DFT results

According to PET-OMat-S (machine-learned potential), cubic InZnScMg in F-43m, No. 216 (remark: without LO-TO splitting) has a highest zone-center phonon of 201 cm⁻¹.

At the PBEsol level, a Fe dopant on a vanadium site in tetragonal RhV in P4/mmm, No. 123 (1 in 16) shows a density of states within about 0.4 eV of the Fermi level of 1.038 states/eV per atom, a net spin moment of the cell of 0.006 μB and a largest spin moment on one atom of 1.369 μB.

At the PBEsol level, the cubic GaCuNiRh (110) surface in F-43m, No. 216 (8.2 Å film) shows a surface energy of 2.0 J/m².

At the HSE06 level, the (110) surface of Zr4Ta2C5 in C2/m (9.3 Å film) shows a calculated band gap of 0.0 eV.

According to HSE06, the (11-20) surface of SrLaCu2As2 in P-3m1 (4.2 Å film) has a calculated band gap of 0.0 eV.

At the r2SCAN+SOC level, the hexagonal Mg2Ge (10-10) surface in P-62m, No. 189 (12.3 Å film) shows a surface energy of 0.9 J/m².

According to HISS, a (100)-oriented film of TlHgCl (about 9 Å thick (on the ordered crystal's own axes), with I for the outermost Cl) has a calculated smallest direct gap of 1.877 eV.

According to SevenNet-0 (machine-learned potential), monoclinic CrCuBaTeS2 in P2_1/m, No. 11 has a formation energy of -0.9 eV per atom.